single B atom inserted into amorphous WN, in one cell, at the highest saddle of the easiest endless path, with nearby atoms N 1.46, W 2.07, W 2.15, W 2.39 Å away
functional: r2SCAN
remark: a learned potential made the glass
imaginary vibrational wavenumber of the boron atom in a frozen host matrix, lowest of three modes: 130 cm-1
frozen-host B vibrational frequency ν$_{2}$ (second of three in ascending order): 612 cm-1
B vibrational frequency (frozen host, highest of three modes): 897 cm-1